Calculated properties

According to r²SCAN, AlZrF6 in P-1 has an E_f of -3.73 eV/atom.